r2SCAN run on fcc Cu Σ11 (113)[1-10] symmetric tilt GB with B at the boundary, interstitial occupancy, solute areal density of 3.14×10¹⁴ cm⁻² finished: minimum B-Cu distance = 2.01 Å, Q_Bader of solute B = -0.32 e, additional expansion perpendicular to the boundary plane vs. the clean boundary = 0.08 Å